Ti4Rh3 (R-3, No. 148), v_Ti⁰ (next to 8 Ti), 28-atom cell, Rh-rich / DFT (r2SCAN) / E_f: -0.25 eV
Sc3Zr5N8 (R-3m), neutral Zr vacancy (site 2 of 3), 32-atom cell, from the pure elements / MACE-MPA-0 (machine-learned potential) / E_f: 3.68 eV